Simulation summary

[r2SCAN molecular dynamics] F-modified a-HfO2 (O → 2 F, 2.5 per nm²), initially bare, recoil ejection of HfF from the surface, E_kick = 17.96 eV away from the surface along its normal, on HfF as a whole incl. bridging ligands, single run, 3 Hf-O, 3 Hf-F and 1 F-Hf anchoring bonds, Hf 2.83 Å below the topmost atom, 1.19 nm² cell, 0 K, fragment tracked as kicked atoms with attached ligands, dissociated ones removed (remark: may be off, as the trajectory didn't conserve energy well; a learned potential made the glass): rise of the departing fragment at 14.07 fs = 0.57 Å, rise of the departing fragment at 26.33 fs = 1.01 Å, rise of the departing fragment at 42.69 fs = 1.50 Å, rise of the departing fragment at 63.1 fs = 2.01 Å, rise of the departing fragment at 87.46 fs = 2.54 Å, rise of the departing fragment at 115.94 fs = 3.02 Å